amorphous HfO2, reaction Hf-O + H2O → Hf-OH + H-O of one molecule with one Hf-O bond, at one 2.08 Å bond picked for a low transition state, with the attacked Hf bonded to 6 O, and the leaving O to 3 Hf at angles of 106° and 147° to the bond, in the product by r2SCAN+rVV10 (remark: a learned potential made the glass; other bonds change too; the attacked bond doesn't fully break) -> distance from the attacked Hf to the leaving O 2.24 Å, distance from the attacked Hf to the molecule's O 2.10 Å, distance from the molecule's O to the transferred H 3.81 Å, distance from the leaving O to the transferred H 0.99 Å